DFT results

When Mg substituting for Bi (site 1 of 2) in MnBi2GeS6 (R3) (1 in 6) is calculated with DFT-r2SCAN (remark: not the ground state; doubtful: the run may have ended in a false, metastable or unconverged electronic or spin state), the energy of substitution is -1.98 eV.
We ran DFT-r2SCAN on OsTeSe (P2/m) and found that its lattice constant a is 5.153 Å, its lattice parameter b is 3.954 Å, its unit-cell parameter c is 6.235 Å, its crystal density is 10.39 g/cm3, its average nearest-neighbor distance is 2.543 Å and its average distance from Os to its 6 nearest neighbors is 2.567 Å.
We ran DFT-PBEsol on the (11-20) surface plane of BaYPt2P2 (P-3m1) (8.2 Å thick) and found that its work function Φ is 3.71 eV.
When a neutral Mn vacancy in Nb2CrMn (Fm-3m) (32-atom cell) is calculated with DFT-r2SCAN, the DOS within ~0.4 eV of EF is 0.858 states/eV per atom.
When the (110) surface plane of Ca3Zn2Ga (P4/mmm) (5.1 Å thick) is calculated with N12 (remark: doubtful: it includes the strain energy of another functional's geometry), the γ_surf is 0.73 J m⁻².
When the (111) surface of Pd6Zn2B (Fm-3m) (13.7 Å film) is calculated with DFT-r2SCAN, the DOS within ~0.2 eV of EF is 0.218 states/eV per atom.
We ran DFT-r2SCAN on the (100) surface plane of Mn2Fe5Co (I4mm) (7.9 Å thick) and found that its net magnetic moment μ is 2.92 μB per atom.
When PdPtOCl2 (C2/c) is calculated with MACE-MPA-0 (machine-learned potential) (remark: doubtful: it relaxed to a cell whose proportions differ from the given one's by over 8%), the volume is 22.1 Å³/atom.
When BaCuSi (P2_13) is calculated with PET-MAD-S 1.6 (machine-learned potential), the E_form is -0.38 eV per atom.
When In substituting for Ti in Hf2TiSiC4 (P3m1) (1 in 4) is calculated with DFT-r2SCAN, the net spin magnetic moment per cell is 0.962 Bohr magnetons and the largest atomic spin magnetic moment is 0.132 Bohr magnetons.
We ran DFT-PBEsol on thenardite-type cadmium orthosilicate and found that its E_form is -1.88 eV per atom.
When the (11-20) surface plane of MoAlN2 (P3m1) (6.0 Å thick) is calculated with DFT-HSE06, the computed energy band gap is 0.84 eV.
We ran DFT (LDA) on substitutional sodium on the calcium site in CaYNi2As2 (P-3m1) (1 of 4 replaced) and found that its DOS within ~0.4 eV of EF is 0.606 states/eV per atom.
When the (100) surface plane of Sr2Ag2Ga (C2/c) (20.0 Å thick) is calculated with r²SCAN+SOC, the computed energy band gap is 0.00 eV.
We ran PET-OMAD-S (machine-learned potential) on YScCu (P4/nmm) and found that its E_form is -0.17 eV per atom.
When the (001) surface of NiAu (P4/nmm) (13.9 Å film) is calculated with DFT-PBEsol, the work function Φ is 5.09 eV.
When NbIr (P4/mmm) is calculated with MGGAC, the DOS within ~0.4 eV of EF is 0.823 states/eV per atom.
When Li6VSbO8 (P2) is calculated with DFT-HSE06 (remark: doubtful), the direction-averaged hole mass mh (harmonic mean) is 1.739 m₀.
We ran DFT-r2SCAN on substitutional tungsten on the calcium site in CaGa4O7 (C2/c) (1 of 4 replaced) and found that its lattice constant a is 12.84 Å, its lattice parameter b is 9.178 Å, its unit-cell parameter c is 5.596 Å, its mean dopant–neighbour distance over the 5 closest atoms is 2.138 Å and its relative change in volume per atom is -1.368 %.
We ran DFT-r2SCAN on the (010) surface plane of Nb3AsP2 (Fdd2) (7.1 Å thick) and found that its CBM depth below vacuum is 4.02 eV.
We ran DFT-r2SCAN on the (10-10) surface plane of TiAl2 (P6_3/mmc) (8.8 Å thick) and found that its average nearest-neighbor distance is 2.624 Å, its z_max − z_min of the slab's atomic positions is 7.909 Å and its separation of the closest pair of atoms is 2.412 Å.
We ran N12 on the (100) surface plane of La3B2N4 (Immm) (5.4 Å thick) (remark: doubtful: it includes the strain energy of another functional's geometry) and found that its γ_surf is 1.21 J m⁻².
We ran vdW-DF3-opt1 on the (100) surface plane of HfZr2N (Cmc2_1) (8.0 Å thick) and found that its DOS within ~0.2 eV of EF is 0.930 states/eV per atom.
We ran DFT-r2SCAN on substitutional zinc on the gold site (4-fold site) in Sr2Au3Al4Sb (P-4m2) (1 of 12 replaced) and found that its energy of substitution is 0.75 eV.